CF₃C(O)CC(CF)O(ads) → CC(O)CC(CF₃)O(ads) + F(ads) on Al/Cu-terminated θ-CuAl₂(101)
functional: optB88-vdW//rev-vdW-DF2
remark: the same calculation in rev-vdW-DF2 missed its lab check
forward activation barrier from the adsorbed reactant: 0.27 eV

reaction Ni(CH2CHCH2)(Cp)* → Ni(Cp)* + CH2CHCH2* on Ni/Si-terminated NiSi(111) precovered with 1.7 CH2CHCH2 per nm², surface cell area 1.16 nm²
functional: optB88-vdW//rev-vdW-DF2
remark: the same calculation in rev-vdW-DF2 missed its lab check on clean surfaces' barriers; only an estimate, as no saddle converged; it binds differently on the clean surface
ETS(covered) − ETS(clean), both relative to the gas phase: -0.05 eV

dissociation of adsorbed CH₃CH₂OH into adsorbed CH₃CHOH and H on F-precovered Rh(111) (9.9 F atoms per nm²), surface cell area 1.01 nm²
functional: rev-vdW-DF2
remark: this method missed its lab check on clean surfaces' barriers; it binds differently on the clean surface
ETS(covered) − ETS(clean), both relative to the gas phase: -0.67 eV

single Li adatom on free-standing pristine monolayer 1H-MoS₂ under 6% biaxial tensile strain, adsorbed state, relaxed
functional: r2SCAN+rVV10
net Bader charge of Li: 0.91 e
d_min(Li–S): 2.43 angstrom
d_min(Li–Mo): 2.94 angstrom

Sn impurity at the hcp-Ru Σ13(31-40)[0001] STGB, area per solute atom of 0.83 nm²
functional: GGA-PBEsol
remark: the same calculation in r2SCAN missed its lab check
E_seg,min (from a bulk Ru substitutional site, negative if bound): -1.22 eV

shorted capacitor of polar (Pca21) Hf0.5Zr0.5O2 (001) on Ti-ended TiN(111) and under Ta(110), 8 cation planes thick, ordered alloy, rock-salt TiN and bcc Ta strained to fit the film, abrupt single-domain model, polarization counted from cubic fluorite, polarized away from the top interface, at the interface that the polarization points away from
functional: r2SCAN+rVV10
remark: not checked against measurements; the film became distorted at an interface
areal density of O(film)–Ta(electrode) contacts: 22.7 per nm²
shortest contact distance between film O and electrode Ta atoms: 2.09 angstrom
mean contact distance d(O_film–Ta_electrode): 2.22 angstrom
areal density of Hf(film)–Ta(electrode) contacts: 17.7 per nm²
shortest contact distance between film Hf and electrode Ta atoms: 2.90 angstrom
mean contact distance d(Hf_film–Ta_electrode): 3.63 angstrom

polar orthorhombic (Pca21) HfO2 with Y on 12.5% of the cation sites and compensating vacancies on 3.12% of the O sites, (001) film at +2% biaxial strain, one quasi-random Hf28Y4O62 cell, lowest unconstrained path found for polarization reversal in 32 formula units
functional: r2SCAN+rVV10
remark: not checked against measurements
energy barrier to polarisation reversal, ΔEb: 36.1 meV per formula unit

amorphous Ga-Zn oxide (Ga:Zn = 1:5), Zn atom (bonded to 3 O; 3.62 Å from the defect) at an O vacancy (charge +2; the missing O was bonded to 4 Zn; nearest metals Zn at 1.6 Å, Zn at 1.9 Å, Zn at 2.2 Å, Zn at 2.5 Å and Zn at 3.1 Å)
functional: HSE06 on r2SCAN geometries
remark: such values missed their lab check; a learned potential made the glass; includes a lasting rearrangement of the glass
zinc-67 quadrupolar coupling C_Q: 54.8 MHz